DFT results

Formula & Space group & Case & Functional & Remark & Result \\
\hline
VTaC2 & C2/m & - & r²SCAN+SOC & - & D(E) averaged from about 0.4 eV below to about 0.4 eV above E$_{F}$ 0.433 states/eV per atom \\
orthorhombic Ni$_{2}$CuSn & #47 & - & PBEsol & - & D(E) averaged from about 0.4 eV below to about 0.4 eV above E$_{F}$ 0.567 states/eV per atom; Hill-averaged shear modulus G$_{H}$ 61.07 GPa; Young's modulus (Voigt–Reuss–Hill average) 163.7 GPa; ω$_{max}$(Γ) of the simulation cell 245.5 1/cm; ν$_{H}$ 0.340; v$_{L}$ (polycrystal) 5.101 km/s \\
tetragonal Sc$_{3}$HfPt$_{12}$ & #123 & - & LDA & - & D(E) averaged from about 0.4 eV below to about 0.4 eV above E$_{F}$ 0.540 states/eV per atom \\
BaIr2Sn2 & I4/mmm & neutral Sn vacancy, 25-atom cell & r²SCAN & - & D(E) averaged from about 0.4 eV below to about 0.4 eV above E$_{F}$ 0.493 states/eV per atom \\
tetragonal LaIr$_{4}$B$_{4}$ & #86 & $\mathrm{H_{i}}^{0}$ center, cell size N$_{atoms}$ = 36 & HSE06 & - & D(E) averaged from about 0.4 eV below to about 0.4 eV above E$_{F}$ 0.215 states/eV per atom \\
MgYIn & P-62m & - & r²SCAN & - & D(E) averaged from about 0.4 eV below to about 0.4 eV above E$_{F}$ 0.282 states/eV per atom \\
BaCaN4 & C2 & - & vdW-DF-C09 & - & D(E) averaged from about 0.4 eV below to about 0.4 eV above E$_{F}$ 0.469 states/eV per atom \\
hexagonal LaYNi$_{4}$Ga$_{2}$ & #187 & - & TM & - & D(E) averaged from about 0.4 eV below to about 0.4 eV above E$_{F}$ 0.667 states/eV per atom \\
hexagonal ordered Nb$_{2}$In$_{0.5}$Ga$_{0.5}$B & #187 & $\mathrm{Pb_{In}}$ center, 1 in every 4 substituted & vdW-DF3-opt1 & - & D(E) averaged from about 0.4 eV below to about 0.4 eV above E$_{F}$ 0.352 states/eV per atom \\
TiZnIn2 & P4/mmm & Mn substituting for Ti, 25% Mn & WC & - & D(E) averaged from about 0.4 eV below to about 0.4 eV above E$_{F}$ 0.499 states/eV per atom; spin polarization near the Fermi level 15.77 %; net spin magnetic moment per cell 3.535 μ_B; maximum site-projected spin moment 3.525 μ_B \\
Ta5GaB2 & Fmmm & C substituting for B, 1 in 8 & rev-vdW-DF2 & - & D(E) averaged from about 0.4 eV below to about 0.4 eV above E$_{F}$ 0.443 states/eV per atom \\
tetragonal Pt$_{2}$CuAl$_{3}$ & #115 & $\mathrm{Ga_{Al}}$ center (next to 4 Pt), 1 in every 12 substituted & HSE06 & - & D(E) averaged from about 0.4 eV below to about 0.4 eV above E$_{F}$ 0.319 states/eV per atom \\
TiCoSn & Pnma & Cd substituting for Sn, 1 in 8 & HISS & doubtful: the average over energy may be far from the value at the Fermi level itself, and can even change the other way & D(E) averaged from about 0.4 eV below to about 0.4 eV above E$_{F}$ 0.355 states/eV per atom \\
Hf2RhAl3 & R-3m & - & PBEsol & - & D(E) averaged from about 0.4 eV below to about 0.4 eV above E$_{F}$ 0.761 states/eV per atom \\
HfZrNbS$_{6}$ & - & $\mathrm{Nb_{Zr}}^{0}$ center in a sheet, cell size N$_{atoms}$ = 36 & r²SCAN+SOC & - & D(E) averaged from about 0.4 eV below to about 0.4 eV above E$_{F}$ 0.361 states/eV per atom \\
cubic MgZrRhZn & #216 & $\mathrm{Zr_{Zn}}^{0}$ center, cell size N$_{atoms}$ = 32 & PBEsol & - & D(E) averaged from about 0.4 eV below to about 0.4 eV above E$_{F}$ 0.637 states/eV per atom \\
Mn2Pd4InBi & C2/m & - & PBEsol & - & D(E) averaged from about 0.4 eV below to about 0.4 eV above E$_{F}$ 0.469 states/eV per atom; spin polarization near the Fermi level -21.74 %; maximum site-projected spin moment 4.025 μ_B \\
Cu3AsS4 & P-43m & - & HSE06 & - & D(E) averaged from about 0.4 eV below to about 0.4 eV above E$_{F}$ 0.139 states/eV per atom \\
La3Cu & P4/mmm & Sr substituting for La (12-fold site), 1 in 24 & PBEsol & - & D(E) averaged from about 0.4 eV below to about 0.4 eV above E$_{F}$ 1.296 states/eV per atom \\
tetragonal Ti$_{2}$RhSi$_{2}$ & #127 & $\mathrm{Ga_{Si}}$ center, 1 in every 12 substituted & PBEsol & - & D(E) averaged from about 0.4 eV below to about 0.4 eV above E$_{F}$ 0.587 states/eV per atom \\
hexagonal SrAgSi & #194 & - & MS-PBEl & - & D(E) averaged from about 0.4 eV below to about 0.4 eV above E$_{F}$ 0.635 states/eV per atom \\
tetragonal ScZrRh$_{2}$ & #123 & - & r²SCAN & - & D(E) averaged from about 0.4 eV below to about 0.4 eV above E$_{F}$ 0.710 states/eV per atom \\
monoclinic SrIr$_{5}$Zn$_{7}$ & #5 & $\mathrm{V_{Ir}}^{0}$ center (next to 4 Ir and 6 Zn), cell size N$_{atoms}$ = 26 & r²SCAN+SOC & - & D(E) averaged from about 0.4 eV below to about 0.4 eV above E$_{F}$ 0.499 states/eV per atom \\
monoclinic ZrTiNbN$_{3}$ & #15 & - & vdW-DF2 & - & D(E) averaged from about 0.4 eV below to about 0.4 eV above E$_{F}$ 0.440 states/eV per atom \\